compound  space group  system  functional  result
Rb₃TaTe₄ (rubidium tantalum telluride)  No. 217  under biaxial strain of +3.6% in the (001) plane  HSE06  theoretical direct band gap 2.101 eV; harmonic average of the effective mass of holes over crystal directions 0.935 m_0; E_strain 9.104 meV per atom; average in-plane stress (σ_xx + σ_yy)/2 (tensile > 0) 0.812 GPa
PNS₂Cl₆  No. 71  -  TASK  theoretical electronic band gap 2.17 eV